DFT results

| compound | space group | functional | remark | energy of mixing from Zr6CO2 and Hf6CO2 in the P-31m structure [meV/atom] |
|---|---|---|---|---|
| monoclinic CHf₂O₂Zr₄ | C2/m, #12 | LAK | doubtful: it includes the strain energy of another functional's geometry | -1.808 |